Calculated properties

When cubic AlVO₄ [F-43m] is calculated with BLYP (remark: without LO-TO splitting), the highest-frequency Γ mode without LO–TO splitting is 1004 cm-1.
We ran DFT-HSE06 on CrSi2-type TaGe₂ (shear strain of +0.75% between the [0001] and [1-100] directions) (remark: without LO-TO splitting) and found that its highest-frequency Γ mode without LO–TO splitting is 256 cm-1.